| Crystal | System | Functional | Remark | Axial ⁹¹Zr hyperfine coupling b (A∥ = a + 2b) [MHz] |
|---|---|---|---|---|
| monoclinic zirconium dioxide | nitrogen on the oxygen site adjacent to yttrium on the zirconium site, charge -1, spin 1/2, on the O site with 4 Zr at a mean 2.21 Å, about C1 symmetry, nucleus: Zr with 6 O at 2.07 to 2.25 Å and 1 N at 2.25 Å, 2.25 Å from the atom with the most spin | DFT-HSE06 | this charge is never the stable one; the isotropic part lacks core polarization | 0.74 |